{"compound": "AlY4N3", "space_group": "P63/mmc, #194", "system": "face: (0 0 1)", "method": "r2SCAN, with faces that a learned potential relaxed and DFT didn't", "formation energy of a 5 nm particle, from slabs that a learned potential relaxed and DFT didn't [eV per atom]": -1.286}
{"compound": "TcCo2Ga8", "space_group": "Cmmm", "method": "r2SCAN, with faces that a learned potential relaxed and DFT didn't", "formation energy of a 5 nm particle, from slabs that a learned potential relaxed and DFT didn't [eV per atom]": 0.035}
{"compound": "CuSi2P3", "space_group": "Cc, #9", "method": "r2SCAN, with faces that a learned potential relaxed and DFT didn't", "formation energy of a 5 nm particle, from slabs that a learned potential relaxed and DFT didn't [eV per atom]": -0.111}
{"compound": "HfTiCu", "space_group": "P4/nmm", "method": "r2SCAN, with faces that a learned potential relaxed and DFT didn't", "formation energy of a 5 nm particle, from slabs that a learned potential relaxed and DFT didn't [eV per atom]": 0.162}
{"compound": "NdMnO4", "space_group": "I41/amd", "method": "r2SCAN+U, with faces that a learned potential relaxed and DFT didn't", "formation energy of a 5 nm particle, from slabs that a learned potential relaxed and DFT didn't [eV per atom]": -2.385}
{"compound": "InZnZr", "space_group": "Cmmm, #65", "method": "r2SCAN, with faces that a learned potential relaxed and DFT didn't", "formation energy of a 5 nm particle, from slabs that a learned potential relaxed and DFT didn't [eV per atom]": -0.115}
{"compound": "Ta2LaGe2", "space_group": "I4/mmm, #139", "method": "r2SCAN+rVV10, with faces that a learned potential relaxed and DFT didn't", "formation energy of a 5 nm particle, from slabs that a learned potential relaxed and DFT didn't [eV per atom]": -0.286}
{"compound": "beta-manganese(II) pyrovanadate", "method": "r2SCAN+U, with faces that a learned potential relaxed and DFT didn't", "formation energy of a 5 nm particle, from slabs that a learned potential relaxed and DFT didn't [eV per atom]": -2.260}
{"compound": "Fe4VTi5", "space_group": "P4/mmm, #123", "method": "r2SCAN, with faces that a learned potential relaxed and DFT didn't", "formation energy of a 5 nm particle, from slabs that a learned potential relaxed and DFT didn't [eV per atom]": 0.121}
{"compound": "FeMn3La2Si4", "space_group": "P-4m2, #115", "method": "r2SCAN, with faces that a learned potential relaxed and DFT didn't", "formation energy of a 5 nm particle, from slabs that a learned potential relaxed and DFT didn't [eV per atom]": -0.355}
{"compound": "Y2O4", "space_group": "C2/m, #12", "method": "r2SCAN, with faces that a learned potential relaxed and DFT didn't", "formation energy of a 5 nm particle, from slabs that a learned potential relaxed and DFT didn't [eV per atom]": -3.098}
{"compound": "alpha-elemental tantalum", "method": "r2SCAN, with faces that a learned potential relaxed and DFT didn't", "formation energy of a 5 nm particle, from slabs that a learned potential relaxed and DFT didn't [eV per atom]": 0.405}
{"compound": "GdNiO3 (gadolinium nickelate)", "space_group": "Pnma, #62", "system": "face: (1 0 1)", "method": "r2SCAN, with faces that a learned potential relaxed and DFT didn't", "formation energy of a 5 nm particle, from slabs that a learned potential relaxed and DFT didn't [eV per atom]": -2.316}
{"compound": "SnAlCuS4", "space_group": "Imma, #74", "method": "r2SCAN+rVV10, with faces that a learned potential relaxed and DFT didn't", "formation energy of a 5 nm particle, from slabs that a learned potential relaxed and DFT didn't [eV per atom]": -0.688}
{"compound": "AlPtHf", "space_group": "Pnma, #62", "method": "r2SCAN, with faces that a learned potential relaxed and DFT didn't", "formation energy of a 5 nm particle, from slabs that a learned potential relaxed and DFT didn't [eV per atom]": -0.804}
{"compound": "beta-BaZn2As2", "space_group": "I4/mmm", "method": "r2SCAN, with faces that a learned potential relaxed and DFT didn't", "formation energy of a 5 nm particle, from slabs that a learned potential relaxed and DFT didn't [eV per atom]": -0.689}
{"compound": "La2Sn2O7 (lanthanum stannate)", "space_group": "P21/c, #14", "method": "r2SCAN, with faces that a learned potential relaxed and DFT didn't", "formation energy of a 5 nm particle, from slabs that a learned potential relaxed and DFT didn't [eV per atom]": -2.490}
{"compound": "Mn2Sr3O7", "space_group": "I4/mmm, #139", "system": "face: (0 0 1)", "method": "r2SCAN, with faces that a learned potential relaxed and DFT didn't", "formation energy of a 5 nm particle, from slabs that a learned potential relaxed and DFT didn't [eV per atom]": -2.600}
{"compound": "TaMg2N3", "space_group": "Cmc21, #36", "method": "r2SCAN, with faces that a learned potential relaxed and DFT didn't", "formation energy of a 5 nm particle, from slabs that a learned potential relaxed and DFT didn't [eV per atom]": -1.065}
{"compound": "Cu7Rh", "space_group": "Fm-3m, #225", "system": "face: (1 0 0)", "method": "r2SCAN, with faces that a learned potential relaxed and DFT didn't", "formation energy of a 5 nm particle, from slabs that a learned potential relaxed and DFT didn't [eV per atom]": 0.187}
{"compound": "Ni4Hf3As4", "space_group": "Pm, #6", "method": "r2SCAN+rVV10, with faces that a learned potential relaxed and DFT didn't", "formation energy of a 5 nm particle, from slabs that a learned potential relaxed and DFT didn't [eV per atom]": -0.592}
{"compound": "Hf3ScSi4", "space_group": "Pmm2, #25", "method": "r2SCAN, with faces that a learned potential relaxed and DFT didn't", "formation energy of a 5 nm particle, from slabs that a learned potential relaxed and DFT didn't [eV per atom]": -0.586}
{"compound": "η-Fe5Si3", "method": "r2SCAN, with faces that a learned potential relaxed and DFT didn't", "formation energy of a 5 nm particle, from slabs that a learned potential relaxed and DFT didn't [eV per atom]": -0.027}
{"compound": "ordered Ba1.75Sr1.25MoN4", "space_group": "P21, #4", "method": "r2SCAN, with faces that a learned potential relaxed and DFT didn't", "formation energy of a 5 nm particle, from slabs that a learned potential relaxed and DFT didn't [eV per atom]": -0.975}